Q: What does DFT-PBEsol give for the open step along [11-2] on the (111) surface of NiSi2 (fluorite structure, unreconstructed, terrace ending in a whole Si-Ni-Si layer, one layer high, from the vicinal (132) surface with terraces 7.6 Å wide, second lowest-energy edge termination in PBEsol at midway chemical potentials, whose least coordinated atom is Si with 5 neighbours, with 1 more Si atom per period than the crystal and its terraces would have) (remark: the same calculation in r2SCAN+rVV10 missed its lab check)?
A: The E_step per period (μ halfway between the pure-element limits) is 1230 meV, the ledge energy per unit length at the centre of the chemical potential window set by the pure elements is 186.3 meV/Å, the E_step per period (Ni-rich, μ_Ni = μ of pure Ni) is 1568 meV and the E_step per period (Si-rich, μ_Si = μ of pure Si) is 892 meV.